Calculated properties

## GaAlN2 (P3m1), P3m1 order with 12% unlike pairs
LAK results
remark: doubtful: it includes the strain energy of another functional's geometry
E − E(P3m1 order, 25% unlike pairs): -0.598 meV atom⁻¹

## In2NP (P3m1), P3m1 order with 38% unlike pairs
vdW-DF3-opt2 results
remark: doubtful: it includes the strain energy of another functional's geometry
E − E(P3m1 order, 25% unlike pairs): 8.010 meV atom⁻¹